crystal  system  theory  remark  energy of the segregated solute minus that of the solute on a substitutional site in bulk Ir [eV]
Mo segregated at the Σ3 (111)[1-10] symmetric tilt grain boundary in fcc Ir  Ir substitutional site, 2.2 Å off the boundary plane, 1 solute/0.77 nm²  DFT-r2SCAN  this method missed its lab check  -0.08